First-principles data

Ga3Al2P3Sb2 (Cm), Ge substituting for P (site 2 of 2), 1 in 9 / GAM (remark: doubtful: it includes the strain energy of another functional's geometry) / substitution energy 1.39 eV
Ir₃Te₈ (R3̄), substitutional Se on the Te site (4-fold site), 1 out of 32 / DFT-PBEsol / substitution energy 0.19 eV
Cr₃C₂ (Cmcm), substitutional W on the Cr site (site 1 of 2), 1 out of 18 / PET-OMat-S (machine-learned potential) / substitution energy 0.78 eV
Ga₂Te₅ (I4/m), substitutional Cl on the Ga site, 1 out of 8 / DFT-PBEsol / substitution energy 1.79 eV
Ti3AlC (Pm-3m), Ta substituting for Ti, 1 in 24 / BLYP (remark: doubtful: it includes the strain energy of another functional's geometry) / substitution energy 0.69 eV
Ag4BiSb (F-43m), Ge substituting for Bi, 1 in 4 / hybrid DFT (HSE06) (remark: doubtful: it includes the strain energy of another functional's geometry) / substitution energy 0.58 eV
rock-salt GaTe (Fm-3m), Sb substituting for Ga, 1 in 16 / DFT (r2SCAN) (remark: doubtful) / substitution energy 0.56 eV
TiSe₂O₆ (R3), substitutional Sc on the Ti site, 1 out of 4 / r2SCAN+rVV10 (remark: doubtful: it includes the strain energy of another functional's geometry) / substitution energy 0.71 eV